Computed values

Q: What does RPBE ΔSCF on r2SCAN+rVV10 geometries give for a surface W atom (bonded to 10 W, and to C of the adsorbate; level with the adsorbate-free surface's top heavy atom; one of 2 alike) beside intact adsorbed benzaldehyde on W(110) (clean surface) (coverage 0.88 per nm²) (remark: its lab check passed, but had no case like this)?
A: The core-level W 4f7/2 binding energy (from the Fermi level, calibrated to one measured line) is 31.21 eV and the core-level W 4f7/2 binding-energy shift (relative to the substrate's own line) is -0.18 eV.